Calculated properties

Q: What does r2SCAN on r2SCAN+rVV10 geometries give for a surface Ir atom (bonded to 2 H and 9 Ir; level with the adsorbate-free surface's top heavy atom) beside reacted trisilylamine (split into H3NSi3 (on Ir) and 6 × H (on Ir)) on bare Ir(111) (coverage 0.98 per nm²) (remark: other products may be lower)?
A: The ground-state Bader charge of Ir is -0.01 e and the Q_Bader of Ir (final state, incl. core-hole charge) is -0.16 e.

Task: estimate the r2SCAN result for a Ga atom (neighbours O at 1.81, 1.82, 1.88 and 1.92 Å; nearest metal Zn at 3.05 Å; 2.86 Å from the defect) at interstitial H (charge +1; as a hydroxyl; nearest metals Zn at 2.5 Å, In at 2.6 Å, Ga at 2.9 Å, Zn at 2.9 Å and Zn at 3.1 Å) in amorphous InGaZnO₄ quenched at 3 K/ps (remark: such values missed their lab check; a learned potential made the glass; includes a lasting rearrangement of the glass; the sign means little, as η is near 1).
Answer: ⁷¹Ga quadrupolar coupling constant C_Q 10.6 MHz and electric field gradient asymmetry parameter 0.92

Q: What does transition-state theory on r2SCAN+rVV10 give for the etch step Cl2(g) → Cl (on a further Si) + Cl (on a further Si), with the surface's Si-Si and Si-Si and Si-H parted (the first reaction of Cl2 near the Si-Si back bond of (*Si)2SiCl2; once the site has reacted with 1 HCl) on Si(111), with one H on each top Si atom (1.15 nm² cell) (remark: this method missed its lab check on barriers; another bond may react more easily)?
A: The log10 of the rate per vacant site in s⁻¹ for barrier crossing from the gas phase, 1 Torr and 25 °C is -3.7, the log10 of the rate per vacant site in s⁻¹ for barrier crossing from the gas phase, 1 Torr and 250 °C is -0.7, the log10 of the rate per vacant site in s⁻¹ for barrier crossing from the gas phase, 1 Torr and 600 °C is 1.1, the log10 of the rate constant (s⁻¹) from the adsorbed state at 25 °C is 2.3, the log10 of the rate constant (s⁻¹) from the adsorbed state at 250 °C is 6.8 and the log10 of the rate constant (s⁻¹) from the adsorbed state at 600 °C is 9.3.

Q: What does r2SCAN give for N on O's site next to a vacancy of O in monoclinic ZrO2 (space group P21/c) (charge -1, on the O site with 4 Zr at 2.15 to 2.27 Å) (remark: such values missed their lab check)?
A: The O 1s binding energy shift relative to defect-free bulk in the initial-state approximation (single atom 2.8 Å from the defect centre) is -0.14 eV, the oxygen 1s initial-state core-level shift (CLS) in binding energy with respect to the pristine crystal, for the one atom with the lower value among 2 inequivalent types 2.9 Å from the center of the defect is -0.32 eV, the O 1s BE shift vs. defect-free bulk in the initial-state approximation (single atom 2.9 Å from the defect centre, higher-valued of 2 environments at this distance) is -0.11 eV, the oxygen 1s initial-state core-level shift (CLS) in binding energy with respect to the pristine crystal, for the one atom with the lower value among 2 inequivalent types 3.0 Å from the center of the defect is -0.16 eV, the O 1s BE shift vs. defect-free bulk in the initial-state approximation (single atom 3.0 Å from the defect centre, higher-valued of 2 environments at this distance) is -0.03 eV and the O 1s binding energy shift relative to defect-free bulk in the initial-state approximation (single atom 3.1 Å from the defect centre) is -0.19 eV.

Q: What does HSE06 on r2SCAN geometries give for a Zn atom (bonded to 3 O; to 4 O without the defect; 2.32 Å from the defect) at an O vacancy holding two H (charge +2; as one H on metal and a hydroxyl; the missing O was bonded to 4 Zn; nearest metals Zn at 2.0 Å, Zn at 2.3 Å, Zn at 2.3 Å, Zn at 2.3 Å and Zn at 3.5 Å) in amorphous In-Ga-Zn oxide (In:Ga:Zn = 1:1:4) (remark: such values missed their lab check; a learned potential made the glass)?
A: The ⁶⁷Zn C_Q is 56.3 MHz.

Q: What does PBEsol give for the band of the O-H stretch of OH bonded to two Hf (one mode per cell) at the reacting site after the step O-H* + HfBr4 → O-HfBr3* + HBr on hydroxylated m-HfO₂(-111) with 2.3 terminal and 2.3 bridging OH groups per nm² (A_cell = 1.3 nm²) (remark: not checked against measurements; the product may have lower forms)?
A: The IR band intensity per simulation cell (electric field along the surface normal) is 0.2 km/mol.

Q: What does PBE0-D3(BJ)//ωB97X-D3(BJ) give for the gas-phase ion-pair formation e⁻ + Ru(acac)3 → Ru(acac)2⁺ + acac⁻ + e⁻ (acac: acetylacetonato) (remark: not checked against measurements; an electronic state is unsure)?
A: The 0 K thermochemical threshold energy is 6.70 eV.

Q: What does r2SCAN on r2SCAN+rVV10 geometries give for the reaction Si-O + HF → Si-F + H-O of one molecule with one Si-O bond in amorphous SiO_x (x = 1.5) in a supercell of composition Si₄₄O₆₆ (for one representative 1.64 Å Si–O bond, attacked Si coordinated by 4 O, leaving O by 2 Si, Si–O–Si angle 124°) (remark: the same calculation in r2SCAN+rVV10 missed its lab check on reaction energies; the glass is a bond-switching model)?
A: The ΔEr with respect to the isolated gas molecule and the empty glass host (exothermic if < 0) is 0.39 eV.

Task: estimate the ωB97X-D3(BJ) result for an intermediate of the gas-phase reaction RuCp2 + Si(NH2)4 → Ru(NH2)Cp + Si(NH2)3(cyclo[CHCHCHCHCH]) (singlet, with both the old and the new bonds; second reactant: a molecular model of an amino group; surface modeled: silicon nitride).
Answer: entropy with respect to the infinitely separated reactants (298 K, 1 bar) -183.6 J/(mol K), length of the additional Ru-N bond between the two reactants 2.11 Å, Ru-N MBO (additional reactant–reactant bond) 0.54 and Hirshfeld partial charge summed over the first reactant's atoms 0.05 e

Task: estimate the harmonic transition-state theory on rev-vdW-DF2 result for the TiSi(210) surface reaction SiHI* → SiH* + I* (Si-terminated slab, cell edges b < c < a) (remark: this method missed its lab check on barriers; the saddle has no imaginary mode on a rigid slab).
Answer: log10 of the rate constant of the forward reaction in s⁻¹ at 200 °C 10.1, log10 of the rate constant of the forward reaction in s⁻¹ at 300 °C 10.5, log10 of the rate constant of the forward reaction in s⁻¹ at 400 °C 10.8 and common logarithm of the rate constant of the back reaction in s⁻¹ per site, at 300 °C and unit coverages 11.3

Task: estimate the HISS result for N occupying the oxygen site in amorphous 3:2:1 In-Ga-Zn oxide (site: O, original bond lengths: O–Ga 1.88 and 1.89 Å, O–In 2.25 and 2.29 Å) (remark: a learned potential made the glass; not checked against measurements, and a related check on crystals missed; one site in one model).
Answer: ΔE for filling V_O with ½N₂ (q = 0 → -1, EF = E_CBM, negative if favorable) -0.66 eV and ΔE for filling V_O with ½N₂ (q = +2 → -1, EF = E_CBM, negative if favorable) -1.87 eV

Task: estimate the r2SCAN with a full core hole result for the mean spectrum of 32 random O atoms in In-Ga-Zn oxide (amorphous, 5:1:6 metal atomic ratio) (defect-free, 1 eV broadening, energy axis calibrated against the measured ZnO peak) (remark: not checked against measurements; a learned potential made the glass).
Answer: O K-edge XANES peak cross-section (only peak) 0.91 Mb

Q: What does HSE06 give for Al-site Si in wurtzite AlN (space group P6₃mc, no. 186) (charge 0, spin 1/2, about Cs symmetry, nucleus: Al with 4 N at 1.88 to 1.90 Å, 3.15 Å from the atom with the most spin) (remark: this charge is never the stable one; the isotropic part lacks core polarization)?
A: The a_iso(²⁷Al) is 69.7 MHz and the b(²⁷Al) = (A∥ − A_iso)/2 is 2.53 MHz.

Q: What does binary-encounter-Bethe (BEB) theory on Hartree-Fock orbitals with an ωB97M-V threshold give for gaseous HNMe2 (name: dimethylamine) (remark: not checked against measurements)?
A: The 70 eV total electron ionisation (EI) cross-section is 8.22 Å², the 100 eV total electron ionisation (EI) cross-section is 8.07 Å², the 200 eV total electron ionisation (EI) cross-section is 6.45 Å², the 500 eV total electron ionisation (EI) cross-section is 3.80 Å² and the 1000 eV total electron ionisation (EI) cross-section is 2.30 Å².

Task: estimate the HSE06 at r2SCAN's lattice result for the complex formed by Ga-site Li and H in an interstitial position in wurtzite GaN (space group P6₃mc, no. 186) (charge -1, C3v symmetry, local vibrational mode: the 2nd highest of 6, a bend or wag of H across its bond to N, 2-fold degenerate).
Answer: harm. freq. 845 cm-1

Task: estimate the DD-PBE0 on r2SCAN+rVV10 geometries result for orthorhombic Ca₃Sn₂O₇ (space group Cmc2₁, no. 36).
Answer: theoretical band gap 5.23 eV

Task: estimate the HSE06 result for Sn-site Be in α-SnO (atoms exchanged with reservoirs of the pure elements) (remark: an unsure finite-size correction; not checked against measurements).
Answer: defect formation energy at mid-gap -1.51 eV, equilibrium charge state for a mid-gap Fermi level 0.00 e and formation energy at the VBM for charge state 0 -1.51 eV

Q: What does optB88-vdW//rev-vdW-DF2 give for AlH(CH₃)₂I_ads → Al(CH₃)₂I_ads + H_ads on aluminum-terminated theta-phase CuAl₂(001) (remark: this method puts whole depositions too far uphill)?
A: The energy change of the surface reaction, each species adsorbed on its own is 0.20 eV.

Q: What does HSE06 give for the complex formed by C-site O and a C monovacancy in 4H-SiC (minimum-energy configuration at every charge state) (remark: not checked against measurements)?
A: The formation energy relative to the unstrained crystal at -1.5% hydrostatic volume strain, defect charge 0 is -45 meV, the formation energy relative to the unstrained crystal at +1.5% hydrostatic volume strain, defect charge 0 is 32 meV, the E_form(ε_biax = -2%) − E_form(ε_biax = 0), (001) plane, q = 0 is -567 meV, the E_form(ε_biax = +2%) − E_form(ε_biax = 0), (001) plane, q = 0 is 423 meV, the formation energy at -1% strain under [100] uniaxial stress relative to the unstrained crystal, charge state 0, energetically most favourable orientation is -195 meV and the formation energy at +1% strain under [100] uniaxial stress relative to the unstrained crystal, charge state 0, energetically most favourable orientation is -73 meV.

Q: What does optB88-vdW//r2SCAN+rVV10 give for tetraisopropoxohafnium adsorbed on a full inhibitor layer of aniline (bound by aniline → C6H6N* + ½ H2; 2.0 per nm²), less one molecule per cell, on bare (110) face of tungsten (slab cell with a surface area of 1.48 nm²) (remark: not checked against measurements)?
A: The adsorption energy for molecular (undissociated) adsorption, negative if favourable is -3.04 eV.

Task: estimate the r2SCAN+rVV10 result for the reaction O-H* + MoCp2H2 → O-MoH(C5H5)2* + H2 (MoCp2H2 = bis(cyclopentadienyl)dihydridomolybdenum) on β-Si3N4(0001) with 6.0 OH and 6.0 NH per nm² (1.50 nm² cell) (remark: the slab has a lower form).
Answer: Bader charge on the reacting Mo atom in the transition state 1.47 e

Task: estimate the r2SCAN molecular dynamics result for one impact of a neutral 25 eV Ar atom on bare Mo(110) (incident along the normal, on a line that passes 1.56 Å from Mo at the top and 1.68 Å from Mo at the top, slab at 0 K, depths below the host's highest atom, negative above it) (remark: one trajectory, not a mean).
Answer: projectile KE after 49.7 fs 0.83 eV, projectile KE after 118.2 fs 1.70 eV, projectile KE after 139.9 fs 2.06 eV, projectile KE after 160.2 fs 2.20 eV and projectile KE after 199.8 fs 2.24 eV

Task: estimate the optB88-vdW//r2SCAN+rVV10 result for the reaction O-[C3H9Si]* + Ru(EtCp)2 → O-Ru(EtCp)* + [C3H9Si]EtCp (Ru(EtCp)2 = bis(ethylcyclopentadienyl)ruthenium) at a full inhibitor layer of hexamethyldisilazane (bound by SiMe3(NHSiMe3) + H* → SiC3H9* + SiC3H11N; 2.8 per nm²), less one molecule per cell, on amorphous SiO2 with 4.1 OH per nm² (1.45 nm² cell) (remark: not checked against measurements; a higher saddle may lie on the way; from a constrained structure, not a true saddle; one patch of a glass that a learned potential made; the slab has a lower form).
Answer: ETS − E(separated reactants) 2.72 eV and reaction barrier from the adsorbed state 3.71 eV

Task: estimate the transition-state theory on optB88-vdW//r2SCAN+rVV10 result for the reaction O-H* + AlMe3 → O-AlMe2* + CH4 (AlMe3 = trimethylaluminium) on TiN(111) capped by 1 ML O in the next-layer N positions, with one in three O bearing H (at a gas pressure of 10 Pa, in a 0.93 nm² simulation cell) (remark: r2SCAN+rVV10 missed its lab check on sticking probabilities).
Answer: Arrhenius activation energy Ea with the adsorbed state as initial state, T = 250 °C 0.10 eV, log10[k(250 °C)/s⁻¹] for the adsorbed precursor state reacting 12.0, log10 of the reverse rate constant in s⁻¹ at 250 °C 4.1 and log10 γ (γ = reaction probability per collision) at 250 °C 0.0

Task: estimate the r2SCAN ΔSCF result for Si on Ge's site next to interstitial F in diamond-cubic Ge (space group Fd-3m) (at the measured lattice, charge +1, atom: Si with 1 F at 1.69 Å and 3 Ge at 2.38 Å, part of the defect) (remark: such values missed their lab check; one k-point can split like atoms by about 0.3 eV; the frozen core may make Si's shifts 10 to 20% too large).
Answer: Si 2p XPS chemical shift vs. Si on the Ge site (q = 0) 1.25 eV, Si 2p BE shift due to initial-state effects, relative to the Si-on-Ge defect at q = 0 1.03 eV and final-state contribution to the Si 2p core-level shift relative to Si on the Ge site in charge state 0 0.22 eV

Q: What does ωB97M-V//PBE0-D3(BJ) give for the gas-phase reaction Ti(NCO)4 → Ti(NCO)3 + NCO (remark: not checked against measurements; unsure, as CCSD(T) disagrees)?
A: The DH_298 (bond dissociation enthalpy) is 377.0 kJ mol⁻¹, the free energy change ΔG for the reaction at 298 K, 1 bar is 323 kJ mol⁻¹, the free energy change ΔG for the reaction at 500 K, 1 bar is 284 kJ mol⁻¹ and the free energy change ΔG for the reaction at 700 K, 1 bar is 246 kJ mol⁻¹.

Task: estimate the scalar-relativistic Hartree-Fock result for the N + Au system (two neutral atoms in free space) (lowest state found, referenced to the free atoms) (remark: not checked against measurements).
Answer: interatomic potential at 1.8 Å 0.874 eV

Task: estimate the transition-state theory on HSE06-D3(BJ)//r2SCAN+rVV10 result for the reaction O-H* + Ru(tmm)(CO)3 → O-Ru(CO)3(tmm·H)* (Ru(tmm)(CO)3 = tricarbonyl(trimethylenemethane)ruthenium) at a full inhibitor layer of butylphosphonic acid (bound by BuPO3H2 + OH* → PC4H10O3* + H2O; 5.6 per nm²), less one molecule per cell, on Cu2O(100) with 5.6 bridging OH per nm² (a model of copper's native oxide) (1.43 nm² cell, gas at 10 Pa) (remark: not checked against measurements; from a constrained structure, not a true saddle; the reference layer relaxed to a lower form; with estimated vibrations).
Answer: log10[k(250 °C)/s⁻¹] for the adsorbed precursor state reacting -40.4

Q: What does r2SCAN give for Si substituting for Mo at the coincidence interface of tetragonal MoSi2(110) with N-terminated wurtzite AlN(000-1) (substituting on the most open Mo site, one antisite atom per 0.71 nm², matched at 4:9 surface cells, rotated by 0.1°, AlN strained by -2.8% and -3.1%) (remark: not checked against measurements; an idealized interface, with no sites tried inside the AlN)?
A: The E_seg vs. substitutional solute in bulk MoSi₂ (E_seg < 0: segregation favored) is -3.24 eV.

Q: What does HSE06 on r2SCAN geometries give for an In atom (bonded to 6 O at 2.05 to 2.26 Å) in In-Ga-Zn oxide (amorphous, 1:2:1 metal atomic ratio) (defect-free, melt-quenched sample 1) (remark: such values missed their lab check, which had only other elements; a learned potential made the glass)?
A: The ¹¹⁵In quadrupolar coupling constant C_Q is -215 MHz.

Task: estimate the HSE06 on r2SCAN geometries result for a Zn atom (bonded to 4 O; to 5 O without the defect; 1.87 Å from the defect) at an O vacancy (charge 0; the missing O was bonded to 4 Zn; nearest metals Zn at 1.6 Å, Zn at 1.7 Å, Zn at 1.8 Å, Zn at 1.9 Å and Zn at 2.7 Å) in amorphous In-Ga-Zn oxide (In:Ga:Zn = 1:3:6) (remark: such values missed their lab check; a learned potential made the glass).
Answer: ⁶⁷Zn C_Q -15.0 MHz

Q: What does RPBE give for a pseudomorphic Ru film on Re(0001) (remark: the same calculation in r2SCAN+rVV10 missed its lab check on wetting)?
A: The energy cost per film atom of growing monolayer 1 from strain-free bulk metal (negative when wetting is favoured) is -0.34 eV, the layer-resolved formation energy per atom, ML 2, relative to unstrained bulk metal is 0.28 eV, the layer-resolved formation energy per atom, ML 3, relative to unstrained bulk metal is 0.01 eV, the formation energy of the first monolayer per unit area, from the bulk metal and the bare substrate is -0.80 J m⁻², the cohesive energy per atom of the first monolayer on the substrate, including film–substrate bonding, vs. free atoms (positive = bound) is 6.31 eV and the ΔE_bury per atom (first ML beneath one substrate layer) is 0.31 eV.